Computed values

DFT (r2SCAN) gives Mg3Ru4Sb3 (space group I4/mmm) an E_f of -0.30 eV atom⁻¹. DFT (r2SCAN) predicts that KPt3Si (space group P4mm) has an E_f of -0.45 eV atom⁻¹. r2SCAN+rVV10 predicts that Cs8Co2S5Br3 (space group Cm) has an E_f of -1.33 eV atom⁻¹. DFT (PBE) predicts that NbNiP (space group Pnma) has an E_f of -0.87 eV atom⁻¹. DFT (r2SCAN) predicts that TaRhSn (space group P63mc) has an E_f of -0.30 eV atom⁻¹. DFT (PBE) gives SrCa3Cu (space group Cmcm) an E_f of -0.05 eV atom⁻¹. DFT (r2SCAN) predicts that Tm2LuScO6 (space group R3) has an E_f of -3.88 eV atom⁻¹. DFT (PBEsol) predicts that NiCuAl3 (space group P3m1) has an E_f of -0.43 eV atom⁻¹. DFT (r2SCAN) predicts that Eu2GaGe3 (space group P-3m1) has an E_f of -0.66 eV atom⁻¹. DFT (r2SCAN) predicts that USc2Zr2Pt5 (space group Cmcm) has an E_f of -1.16 eV atom⁻¹. DFT (r2SCAN) predicts that cerium oxychloride (CeOCl) (space group P4/nmm) has an E_f of -3.42 eV atom⁻¹. In the lab, it shows a formation enthalpy of -239 kcal/mol (298 K). DFT (r2SCAN) gives Cs2PdTe2 (space group Immm) an E_f of -0.98 eV atom⁻¹. DFT (r2SCAN) gives Mn2Fe2Se5 (space group I-4) an E_f of -0.59 eV atom⁻¹. DFT (r2SCAN) gives alpha-bismuth triborate an E_f of -2.24 eV atom⁻¹. hybrid DFT (HSE06) predicts that CaFeO2 (space group I4_1/amd) has an E_f of -2.26 eV atom⁻¹. DFT (r2SCAN) gives RbAu(CN)2 (space group R-3m) an E_f of -0.12 eV atom⁻¹.